Formula  Space group  Theory  Result
tetragonal V2NiAl  No. 123  DFT-r2SCAN  real part of the dielectric function at 633 nm 3.0; imaginary part of the dielectric function at 633 nm 25
β-calcium pentafluoroaluminate  -  DFT-HSE06  calculated band gap 9.64 eV
trigonal ZnAm6Si2S14  No. 143  DFT-r2SCAN  number of electrons in occupied 3p states per S atom 4.6; mean energy of the filled sulfur 3p states measured from the Fermi level -2.70 eV
Ag2HfF6  P-62m  DFT-r2SCAN  pressure derivative of the band gap 17.3 meV/GPa; calculated dE_g/d ln V -1.55 eV; calculated direct-gap volume deformation potential a_V -1.78 eV; bulk modulus (K) 89.4 GPa
trigonal CePuPBr2  No. 156  r2SCAN+rVV10  mean Bader charge on cerium atoms 1.66 e; mean Bader charge on plutonium atoms 1.55 e; mean Bader charge on phosphorus atoms -1.79 e; mean Bader charge on bromine atoms -0.71 e
Cs2CaCu2Cl6  C2/m  r2SCAN+rVV10  volume per atom 28.1 A^3/atom
triclinic C32H22As2N4O2  No. 2  r2SCAN+rVV10  V_zz(As) 7.12 ×10²¹ V/m²; quadrupole asymmetry parameter for arsenic 0.98; abs(C_Q) for As 53.5 MHz; highest As NQR frequency 30.7 MHz; V_zz(O) 12.6 ×10²¹ V/m²; quadrupole asymmetry parameter for oxygen 0.38
monoclinic NaCuF5  No. 15  DFT-r2SCAN  conduction-band effective mass along c 0.44 m₀; m_e* along b 8.0 m₀; conduction-band effective mass along the bc-plane normal 36 m₀
rhombohedral Li2AgScI6  No. 146  DFT-HSE06  calculated band gap 3.08 eV
tetragonal VCrCo2  No. 123  DFT-r2SCAN  imaginary part of the dielectric constant due to interband transitions at 0.5 eV 48; imaginary part of the dielectric constant due to interband transitions at 0.75 eV 38; imaginary part of the dielectric constant due to interband transitions at 1 eV 26; imaginary part of the dielectric constant due to interband transitions at 1.25 eV 22; imaginary part of the dielectric constant due to interband transitions at 1.5 eV 25; imaginary part of the dielectric constant due to interband transitions at 2 eV 31
orthorhombic Sc2IrGa3  No. 69  DFT-r2SCAN  ΔH_f -0.78 eV atom⁻¹
tetragonal Sc3Pd2  No. 127  DFT-r2SCAN  shear modulus μ 16.5 GPa; Young modulus 46.9 GPa; Poisson's ratio (μ) 0.42; mass density 5.83 g cm⁻³; bulk modulus (K) 99.0 GPa; universal anisotropic index 2.4
tetragonal Ba2HfMoO6  No. 139  DFT-HSE06  magnitude of the largest Mo magnetic moment within atomic spheres 1.05 μB
monoclinic C16H13NO3  No. 4  r2SCAN+rVV10  V_zz(N) -9.22 ×10²¹ V/m²; quadrupole asymmetry parameter for nitrogen 0.31; abs(C_Q) for N 4.56 MHz; highest N NQR frequency 3.78 MHz
tetragonal VCrRhPt  No. 119  DFT-r2SCAN  V-3d N(E_F) per eV per V atom 0.91; Cr-3d N(E_F) per eV per Cr atom 0.98; Rh-4d N(E_F) per eV per Rh atom 0.47; Pt-5d N(E_F) per eV per Pt atom 0.26
triclinic BaAg2AlF8  No. 2  DFT-r2SCAN  elastic tensor component C24 15.0 GPa; elastic tensor component C25 1.1 GPa; elastic tensor component C26 -11.1 GPa; elastic tensor component C34 16.5 GPa; elastic tensor component C35 -1.0 GPa; elastic tensor component C36 -4.1 GPa
RbNaSc2Cl8  R-3  r2SCAN+rVV10  volume per atom 28.4 A^3/atom
MgFeCoP2  I-4m2  DFT-r2SCAN  width of the energy range where the principal components of Re ε differ in sign 0.00 eV; average interband ε₂ between 800 and 2500 nm 24
monoclinic ordered Hf0.5Ti0.5Te2  No. 10  r2SCAN+rVV10  volume per atom 29.1 A^3/atom
Mg2Ge  P-62m  DFT-r2SCAN  imaginary part of the dielectric constant due to interband transitions at 0.5 eV 8.0; imaginary part of the dielectric constant due to interband transitions at 0.75 eV 2.4; imaginary part of the dielectric constant due to interband transitions at 1 eV 4.0; imaginary part of the dielectric constant due to interband transitions at 1.25 eV 8.3; imaginary part of the dielectric constant due to interband transitions at 1.5 eV 19; imaginary part of the dielectric constant due to interband transitions at 2 eV 29
monoclinic SrLaCoRuO6  No. 7  r2SCAN+U  spacing between the uppermost valence band and the next one of like spin 0.00 eV
Sr2CaRhO6  Fm-3m  DFT-r2SCAN  maximum integrated spin magnetization within an atomic sphere 1.27 μB
triclinic CaNpO2(SeO3)2  No. 2  DFT-r2SCAN  electron density-of-states effective mass 17 m₀; N_C (300 K) 1.7e+21 cm⁻³; E(next same-spin CB) − E(lowest CB) 0.07 eV; m*_DOS,h 32 m₀; effective valence band density of states (300 K) 4.5e+21 cm⁻³; spacing between the uppermost valence band and the next one of like spin 0.41 eV
tetragonal Cu2MgTiSe4  No. 121  DFT-r2SCAN  hole effective mass m_h* in the (001) plane 1.9 m₀; hole eff. mass (c direction) 2.1 m₀
tetragonal CaCuAuGa2  No. 119  DFT-r2SCAN  abs(C_Q) for Cu 2.03 MHz; highest Cu NQR frequency 1.01 MHz; V_zz(Ga) -1.28 ×10²¹ V/m²; quadrupole asymmetry parameter for gallium 0.60; abs(C_Q) for Ga 5.29 MHz; highest Ga NQR frequency 2.80 MHz
rhombohedral gallium(III) selenate  No. 148  DFT-r2SCAN  electron effective mass 0.53 m₀
orthorhombic ordered Hf0.5Zr2.5Al  No. 55  DFT-r2SCAN  minimum zirconium–aluminum bond distance d_min 3.07 Å; minimum hafnium–aluminum bond distance d_min 3.08 Å; minimum hafnium–zirconium bond distance d_min 3.08 Å; shortest Zr–Zr distance 3.08 Å
Sc8IrPd2  C2/m  DFT-r2SCAN  elastic tensor component C11 134 GPa; elastic tensor component C12 59.1 GPa; elastic tensor component C13 66.7 GPa; elastic tensor component C22 142 GPa; elastic tensor component C23 61.7 GPa; elastic tensor component C33 139 GPa
monoclinic NaGeAs3  No. 11  DFT-HSE06  calculated band gap 0.80 eV
monoclinic Ni3BrCl7  No. 8  r2SCAN+U+rVV10  magnetic moment 0.36 Bohr magnetons per atom
C5H8O5  C2  r2SCAN+rVV10 shifted to the HSE06 gap  n_b(589 nm) 1.53; n(589 nm) at 38° from the a axis 1.58; principal refractive index at 589 nm (axis inclined 48° to c) 1.58
monoclinic Tc2P3  No. 12  DFT-r2SCAN  mean Bader charge on technetium atoms 0.43 e; mean Bader charge on phosphorus atoms -0.29 e